- Mo(N(CH3)2)4/purge/O2/purge sequence for thermal ALD of Mo on Mo(321), doses: 10 Pa for 2 s then 100 Pa for 10 s, with 5 s purges: a mean-field microkinetic model on optB88-vdW//rev-vdW-DF2 (worse than guessing on published processes) (remark: this model missed its lab check; every site acts as a step edge in the model; the model has no sink for the precursor's carbon, so any that stays limits growth; saturation is unsure, as dense layers rebuild the surface; self-limited growth) net Mo gain per ALD cycle at a substrate temperature of 400 °C 1.7 atoms/nm²